{"formula": "diamond cubic silicon", "sg": "Fd-3m", "case": "C-Au pair (C_Si–Au_Si), charge 0, spin 1/2, about Cs symmetry, nucleus: Si with 3 Si at 2.35 Å and 1 Au at 2.52 Å, with the most spin", "xc": "DD-PBE0 on HSE06 geometries", "atomic spin population (Voronoi partitioning) [electrons]": 0.252}